DFT results

Crystal; Space group; System; Method; Result
monoclinic ordered InP₀.₅Sb₀.₅(100) slab; C2; 4.4 Å thick film; DFT-HSE06; surface energy σ 0.41 J m-2
ScVSb; Pnma; -; MACE-MPA-0 (machine-learned potential); volume per atom 19.6 Å^3/atom
thortveitite-type Sc₂Ge₂O₇; -; point defect As_Ge, 1 of 8 replaced; DFT (LDA); "total magnetization of the cell 0.999 μ_B; maximum local spin moment 0.224 μ_B"
orthorhombic Ca₄Al₃Si; Pmm2; point defect Ga_Si, 1 of 4 replaced; r2SCAN+SOC; mean density of states in a window of roughly ±0.4 eV centred on E_F 0.542 states/eV per atom